DFT results

| Formula | System | Theory | Remark | Result |
|---|---|---|---|---|
| antiparallel CdCl2/HfSe2 heterobilayer with AbC BaC stacking (CdCl2 on top) | stacking written from the bottom layer up, anion sites capitalized, lattice mismatch fully accommodated by strain | LDA | not checked against measurements | E − E(AbC AcB) 11.72 meV per unit cell; vdW gap d_vdW (atomic plane to atomic plane) 2.995 Å; potential step (top vacuum minus bottom vacuum) 37.4 mV; rigid-layer shear (C) mode frequency 12.0 1/cm; rigid-layer breathing mode frequency 29.6 1/cm |
| upper-layer-shifted ZrSSe/HfSe2 bilayer, 7/12 of the long diagonal from AbC CbA, with ZrSSe on top ordered Se-Zr-S from the bottom | upper-case anion and lower-case cation sites, lettered from below, strained to a common lattice, AbC AcB located at 1/3 | r²SCAN+rVV10 | not checked against measurements | E − E(AbC AcB) 7.08 meV per unit cell; vdW gap d_vdW (atomic plane to atomic plane) 3.233 Å; potential step (top vacuum minus bottom vacuum) -0.6 mV |
| bilayer of ZrSSe (S-Zr-Se from the bottom) in AbC CbA stacking | stacking notation starts at the bottom, capitals mark anions | LDA | not checked against measurements | E − E(AbC AcB) 48.66 meV per unit cell; vdW gap d_vdW (atomic plane to atomic plane) 3.376 Å; potential step (top vacuum minus bottom vacuum) -206.9 mV |
| upper-layer-shifted HfSSe/ZrS2 bilayer, 1/6 of the long diagonal from AbC CbA, with HfSSe on top ordered Se-Hf-S from the bottom | upper-case anion and lower-case cation sites, lettered from below, strained to a common lattice, AbC AcB located at 1/3 | r²SCAN+rVV10 | not checked against measurements | E − E(AbC AcB) 40.05 meV per unit cell; vdW gap d_vdW (atomic plane to atomic plane) 3.420 Å; potential step (top vacuum minus bottom vacuum) 103.1 mV |
| upper-layer-shifted HfSSe/HfS2 bilayer, 5/12 of the long diagonal from AbC CbA, with HfSSe on top ordered S-Hf-Se from the bottom | upper-case anion and lower-case cation sites, lettered from below, strained to a common lattice, AbC AcB located at 1/3 | r²SCAN+rVV10 | not checked against measurements | E − E(AbC AcB) 6.63 meV per unit cell; vdW gap d_vdW (atomic plane to atomic plane) 3.138 Å; potential step (top vacuum minus bottom vacuum) -16.0 mV |
| an antiparallel bilayer of MgBr2 in AbC CbA stacking | sites lettered from the bottom, anions in capitals | HSE06-D3(BJ) on r²SCAN+rVV10 geometries | not checked against measurements; sensitive to the layer spacing, which this method didn't relax | E − E(AbC AcB) 67.19 meV per unit cell |
| a bilayer of BiTeI (Te-Bi-I from the bottom) in AbC CbA stacking | sites lettered from the bottom, anions in capitals | r²SCAN+rVV10 | not checked against measurements | E − E(AbC AcB) 86.97 meV per unit cell; vdW gap d_vdW (atomic plane to atomic plane) 4.078 Å; potential step (top vacuum minus bottom vacuum) -740.9 mV |
| a bilayer of BiTeBr (Te-Bi-Br from the bottom) midway between AbC AcB and AbC BaC stacking | sites lettered from the bottom, anions in capitals | r²SCAN+rVV10 | not checked against measurements | E − E(AbC AcB) 16.90 meV per unit cell; vdW gap d_vdW (atomic plane to atomic plane) 3.318 Å; potential step (top vacuum minus bottom vacuum) -1582.5 mV |